Calculated properties

PBEsol+DMFT predicts that tetragonal ScCu2Co (P4/mmm, no. 123) (on the lattice of ScIr2Co) has a largest lasting moment of a d shell in the paramagnet of 0.214 μB, a largest instantaneous moment of a d shell of 1.431 μB and a mass enhancement of the quasiparticles of 1.269.